Compound & Symmetry & Method & Remark & DOS near E$_{F}$ (about ±0.2 eV) [states/eV per atom] \\
\hline
YInOTe$_{2}$ & P4/nmm & DFT (PBEsol) & - & 0.387 \\
YbIrIn$_{5}$ & P4/mmm & DFT (r2SCAN) & - & 0.345 \\
Nd2InGa & P4/mmm & PBEsol+SOC & doubtful & 2.769 \\
LaPtSnSi & Cmcm & BEEF-vdW & - & 0.374 \\